Computed values

Task: estimate the PBEsol ΔSCF on r2SCAN+rVV10 geometries result for an I atom (bonded to Hf, and to 2 Ru of the surface; one of 2 alike) of intact adsorbed HfI4 on pristine ruthenium (0001) substrate (adsorption density 0.99 nm⁻²) (remark: not checked against measurements; partly dissociated, with a bond stretched by over 18%).
Answer: core-level I 3d5/2 binding-energy shift (relative to I bonded to Hf in gaseous HfI4, after adding the adsorbate-free surface's work function) -1.02 eV

Task: estimate the r2SCAN ΔSCF on r2SCAN+rVV10 geometries result for an I atom (in HHfI2O; bonded to Hf; one of 2 alike) of the adsorbed product of the step O-HfI3* + H2O → O-HfI2(OH)* + HI (earlier: HfI4 binds at O-H and loses I as HI) on α-cristobalite SiO2(101) with 4.9 single silanols per nm² (coverage 0.61 per nm²) (remark: not checked against measurements; the product may have lower forms).
Answer: core-level I 3d5/2 binding-energy shift (relative to I bonded to Hf in gaseous HfI4) -0.98 eV, initial-state part of the I 3d5/2 shift (relative to I bonded to Hf in gaseous HfI4) -0.66 eV and final-state (screening) part of the I 3d5/2 shift (relative to I bonded to Hf in gaseous HfI4) -0.32 eV

Task: estimate the PBEsol ΔSCF on r2SCAN+rVV10 geometries result for an I atom (bonded to 3 Rh of the surface; one of 2 alike) of reacted SiH2I2 (split into SiH (on Rh), H (on Rh) and 2 × I (on Rh)) on pristine rhodium (111) substrate (adsorption density 1.01 nm⁻²) (remark: not checked against measurements; other products may be lower).
Answer: core-level I 3d5/2 binding-energy shift (relative to I bonded to Si in gaseous SiH2I2, after adding the adsorbate-free surface's work function) -1.57 eV

Task: estimate the PBEsol ΔSCF on r2SCAN+rVV10 geometries result for an I atom (bonded to 3 Ir of the surface; one of 2 alike) of reacted TiI4 (split into I2Ti (on Ir) and 2 × I (on Ir)) on pristine iridium (111) substrate (adsorption density 0.98 nm⁻²) (remark: not checked against measurements; other products may be lower).
Answer: core-level I 3d5/2 binding-energy shift (relative to I bonded to Ti in gaseous titanium tetraiodide, after adding the adsorbate-free surface's work function) -0.70 eV

Q: What does r2SCAN ΔSCF on r2SCAN+rVV10 geometries give for an I atom (bonded to Hf, and to 3 Mo of the surface; one of 3 alike) of intact adsorbed HfI4 on pristine molybdenum (110) substrate (adsorption density 0.89 nm⁻²) (remark: not checked against measurements; partly dissociated, with a bond stretched by over 18%)?
A: The core-level I 3d5/2 binding-energy shift (relative to I bonded to Hf in gaseous HfI4, after adding the adsorbate-free surface's work function) is -1.11 eV, the initial-state part of the I 3d5/2 shift (relative to I bonded to Hf in gaseous HfI4, after adding the adsorbate-free surface's work function) is 1.39 eV and the final-state (screening) part of the I 3d5/2 shift (relative to I bonded to Hf in gaseous HfI4, after adding the adsorbate-free surface's work function) is -2.50 eV.

Task: estimate the PBEsol ΔSCF on r2SCAN+rVV10 geometries result for an I atom (bonded to Hf, and to 3 Cu of the surface; one of 2 alike) of intact adsorbed HfI4 on pristine copper (111) substrate (adsorption density 1.14 nm⁻²) (remark: not checked against measurements).
Answer: core-level I 3d5/2 binding-energy shift (relative to I bonded to Hf in gaseous HfI4, after adding the adsorbate-free surface's work function) -1.53 eV

Q: What does r2SCAN ΔSCF on r2SCAN+rVV10 geometries give for an I atom (bonded to Si of the surface) of reacted SiH2I2 (split into H2ISi (on Ge and Si) and I (on Si)) on clean Si0.5Ge0.5(100)-p(2×2) with buckled dimers (adsorption density 0.82 nm⁻²) (remark: not checked against measurements; one random arrangement of the alloy; other products may be lower)?
A: The core-level I 3d5/2 binding-energy shift (relative to I bonded to Si in gaseous SiH2I2) is -2.09 eV, the initial-state part of the I 3d5/2 shift (relative to I bonded to Si in gaseous SiH2I2) is -0.02 eV and the final-state (screening) part of the I 3d5/2 shift (relative to I bonded to Si in gaseous SiH2I2) is -2.07 eV.

Task: estimate the PBEsol ΔSCF on r2SCAN+rVV10 geometries result for an I atom (in HfI3; bonded to Hf) of the adsorbed product of the step O-H* + HfI4 → O-HfI3* + HI on hydroxylated (-111) surface of monoclinic HfO2 with 2.3 terminal and 2.3 bridging OH groups per nm² (adsorption density 0.76 nm⁻²) (remark: not checked against measurements; the product may have lower forms).
Answer: core-level I 3d5/2 binding-energy shift (relative to I bonded to Hf in gaseous HfI4) -2.22 eV

Q: What does HSE06 ΔSCF on r2SCAN+rVV10 geometries give for an I atom (in HfI3; bonded to Hf; accepting 2 H bonds from O; one of 3 alike) of the adsorbed product of the step O-H* + HfI4 → O-HfI3* + HI on hydroxyl-covered (0001) face of alpha-Al2O3 bearing 15.3 bridged OH groups per square nanometre (adsorption density 0.73 nm⁻²) (remark: not checked against measurements; the product may have lower forms)?
A: The core-level I 3d5/2 binding-energy shift (relative to I bonded to Hf in gaseous HfI4) is -3.09 eV.

Task: estimate the PBEsol ΔSCF on r2SCAN+rVV10 geometries result for an I atom (bonded to 2 Ni and 2 Al of the surface) of reacted TiI4 (split into I3Ti (on Ni) and I (on Al and Ni)) on clean NiAl(110) slab (adsorption density 1.08 nm⁻²) (remark: not checked against measurements; other products may be lower).
Answer: core-level I 3d5/2 binding-energy shift (relative to I bonded to Ti in gaseous titanium tetraiodide, after adding the adsorbate-free surface's work function) -1.40 eV

Task: estimate the RPBE ΔSCF on r2SCAN+rVV10 geometries result for an I atom (bonded to 2 Ni of the surface) of reacted SiH2I2 (split into SiH2 (on Ni and Si), I (on Ni) and I (on Si)) on bare NiSi(010), in the setting Pnma, whose b is the shortest axis (coverage 0.89 per nm²) (remark: not checked against measurements; the thin slab distorts; the surface is metastable, as it has a lower form; other products may be lower).
Answer: core-level I 3d5/2 binding-energy shift (relative to I bonded to Si in gaseous SiH2I2, after adding the adsorbate-free surface's work function) -2.72 eV

Q: What does RPBE ΔSCF on r2SCAN+rVV10 geometries give for an I atom (bonded to Hf, and to Al and 2 Ru of the surface; one of 2 alike) of intact adsorbed HfI4 on clean RuAl(110) slab (adsorption density 1.00 nm⁻²) (remark: not checked against measurements; partly dissociated, with a bond stretched by over 18%)?
A: The core-level I 3d5/2 binding-energy shift (relative to I bonded to Hf in gaseous HfI4, after adding the adsorbate-free surface's work function) is -1.71 eV.

Task: estimate the r2SCAN ΔSCF on r2SCAN+rVV10 geometries result for an I atom (in H2ISi; bonded to Si, and to Si of the surface) of reacted SiH2I2 (split into H2ISi (on Si) and I (on Si)) on clean Si(100)-p(2×2) surface with asymmetric dimers (adsorption density 0.85 nm⁻²) (remark: not checked against measurements; other products may be lower).
Answer: core-level I 3d5/2 binding-energy shift (relative to I bonded to Si in gaseous SiH2I2) -0.81 eV, initial-state part of the I 3d5/2 shift (relative to I bonded to Si in gaseous SiH2I2) 1.43 eV and final-state (screening) part of the I 3d5/2 shift (relative to I bonded to Si in gaseous SiH2I2) -2.24 eV

Q: What does PBEsol ΔSCF on r2SCAN+rVV10 geometries give for an I atom (in H2ISi; bonded to Si) of reacted SiH2I2 (split into H2ISi (on O) and I (on Zn)) on bare a-InGaZnO4 surface (adsorption density 0.86 nm⁻²) (remark: not checked against measurements; one small patch, and a learned potential made the glass; other products may be lower)?
A: The core-level I 3d5/2 binding-energy shift (relative to I bonded to Si in gaseous SiH2I2) is -0.77 eV.

Q: What does r2SCAN ΔSCF on r2SCAN+rVV10 geometries give for an I atom (bonded to Hf, and to 3 W of the surface; one of 2 alike) of intact adsorbed HfI4 on pristine tungsten (110) substrate (adsorption density 0.88 nm⁻²) (remark: not checked against measurements; partly dissociated, with a bond stretched by over 18%)?
A: The core-level I 3d5/2 binding-energy shift (relative to I bonded to Hf in gaseous HfI4, after adding the adsorbate-free surface's work function) is -0.89 eV, the initial-state part of the I 3d5/2 shift (relative to I bonded to Hf in gaseous HfI4, after adding the adsorbate-free surface's work function) is 1.71 eV and the final-state (screening) part of the I 3d5/2 shift (relative to I bonded to Hf in gaseous HfI4, after adding the adsorbate-free surface's work function) is -2.60 eV.

Q: What does PBEsol ΔSCF on r2SCAN+rVV10 geometries give for an I atom (bonded to H, and to Co of the surface) of intact adsorbed HI on adsorbate-free (111) surface of CoSi2 with Si/Co/Si as its top three atomic layers (adsorption density 0.91 nm⁻²) (remark: not checked against measurements; at best metastable, as a reacted form is lower)?
A: The core-level I 3d5/2 binding-energy shift (relative to I bonded to H in gaseous HI, after adding the adsorbate-free surface's work function) is -1.59 eV.

Q: What does PBEsol ΔSCF on r2SCAN+rVV10 geometries give for an I atom (in H7HfIN3Si; bonded to Si) of the adsorbed product of the step Hf-N-H* + SiH2I2 → Hf-N-SiH2I* + HI (earlier: HfCl4 binds at N-H and loses Cl as HCl, then NH3 replaces the grafted group's Cl with NH2, releasing HCl (three times)) on Si3N4(0001) (β phase, NH2: 6.0 nm⁻², NH: 6.0 nm⁻²) (adsorption density 0.67 nm⁻²) (remark: not checked against measurements; the product may have lower forms)?
A: The core-level I 3d5/2 binding-energy shift (relative to I bonded to Si in gaseous SiH2I2) is -2.70 eV.

Task: estimate the r2SCAN ΔSCF on r2SCAN+rVV10 geometries result for an I atom (in H2ISi; bonded to Si, and to Ge of the surface) of reacted SiH2I2 (split into H2ISi (on Ge) and I (on Ge)) on clean Ge(100)-p(2×2) surface with asymmetric dimers (adsorption density 0.78 nm⁻²) (remark: not checked against measurements; other products may be lower).
Answer: core-level I 3d5/2 binding-energy shift (relative to I bonded to Si in gaseous SiH2I2) -1.30 eV, initial-state part of the I 3d5/2 shift (relative to I bonded to Si in gaseous SiH2I2) 0.94 eV and final-state (screening) part of the I 3d5/2 shift (relative to I bonded to Si in gaseous SiH2I2) -2.24 eV

Q: What does RPBE ΔSCF on r2SCAN+rVV10 geometries give for an I atom (bonded to 3 Co of the surface; one of 2 alike) of reacted SiH2I2 (split into SiH (on Co), H (on Co) and 2 × I (on Co)) on pristine cobalt (0001) substrate (adsorption density 1.19 nm⁻²) (remark: not checked against measurements; other products may be lower)?
A: The core-level I 3d5/2 binding-energy shift (relative to I bonded to Si in gaseous SiH2I2, after adding the adsorbate-free surface's work function) is -2.24 eV.